DFT results

Q: What does DFT-r2SCAN give for a Ga atom (bonded to 4 O at 1.82 to 1.89 Å) (the higher in coupling of 2 such) in amorphous InGaZnO4 with a low mass density of 5.24 g cm⁻³ (non-defective cell, melt-quench realization 4) (remark: such values missed their lab check; a learned potential made the glass)?
A: The quadrupole interaction constant C_Q of the ⁷¹Ga nucleus is 14.0 MHz and the quadrupolar asymmetry parameter η_Q is 0.61.

Task: estimate the HSE06 ΔSCF on r2SCAN+rVV10 geometries result for a Ga atom (bonded to 3 C, and to O of the surface) of intact adsorbed GaEt3 on α-cristobalite SiO2(101) surface with 4.9 single silanol groups per nm² (adsorbed at an areal density of 0.61/nm²) (remark: its lab check passed, but had no case like this; its calibration, in a metal, may not carry over).
Answer: E_B(Ga 2p3/2) (adsorbate-free surface E_vac = 0, calibrated to one experimental line) 1121.63 eV

Q: What does transition-state theory on r2SCAN+rVV10 give for the reaction [C2H3O2]* + AlMe3 → Me* + [C2H3O2]AlMe2* (AlMe3 = trimethylaluminium) at a full inhibitor layer of acetic acid (bound by AcOH → C2H3O2* + ½ H2; 6.7 per nm²) on clean (111) surface of copper (10 Pa gas pressure, 1.48 nm² cell) (remark: not checked against measurements; from a constrained structure, not a true saddle; the top may be a constrained point on the way into the layer; with estimated vibrations)?
A: The Arrhenius activation energy of the reaction from the adsorbed state at 250 °C is 0.17 eV, the lg(A/s⁻¹) for the forward reaction of the adsorbed reactant, T = 250 °C is 11.6, the log10(k/s⁻¹) from the adsorbed state at 250 °C is 9.9, the log10 k_r (reverse reaction, k_r in s⁻¹) at 250 °C is -1.8 and the log10 of the one-way (forward) rate per site in s⁻¹ at 250 °C, with no reverse reaction is 1.1.

Q: What does r2SCAN+rVV10 give for H2S on clean monoclinic HfO2(001) (molecular adsorbate, areal density 0.95 nm⁻²) (remark: the surface is metastable, as it has a lower form; at best metastable, as a reacted form is lower in r2SCAN+rVV10)?
A: The surface distortion energy is 0.16 eV, the adsorbate contribution to the deformation energy is 0.02 eV, the adsorbate-surface interaction energy relative to the deformed fragments is -1.25 eV, the E_ads,nl (nonlocal dispersion part of the adsorption energy) is -0.20 eV, the change in zero-point energy upon adsorption is 0.08 eV and the highest harmonic vibrational frequency of the adsorbate is 2606 cm-1.